Simulation summary

| formula | method | remark | result |
|---|---|---|---|
| CCCHCCHCC* dissociation into CCHCCHCC* and C* on Ru(10-15) | harmonic transition-state theory on RPBE//rev-vdW-DF2 | the barrier may be too low, as DFT didn't follow the whole path | log10 of the forward rate constant in s⁻¹ (200 °C) -1.8; log10 of the forward rate constant in s⁻¹ (300 °C) 0.8; log10 of the forward rate constant in s⁻¹ (400 °C) 2.5; log10 of the backward rate constant in s⁻¹ (300 °C, per site at unit coverages) 0.4 |
| reaction CH<sub>3</sub>CH<sub>2</sub>C(O)CHCHCHCH* + O* → CH<sub>3</sub>CH<sub>2</sub>C(O)CHCHCCH* + OH* on the Mo(110) surface | harmonic transition-state theory on RPBE//rev-vdW-DF2 | - | log10 of the forward rate constant in s⁻¹ (200 °C, per site at unit coverages) -4.4; log10 of the forward rate constant in s⁻¹ (300 °C, per site at unit coverages) -1.3; log10 of the forward rate constant in s⁻¹ (400 °C, per site at unit coverages) 0.9; log10 of the backward rate constant in s⁻¹ (300 °C, per site at unit coverages) 2.2 |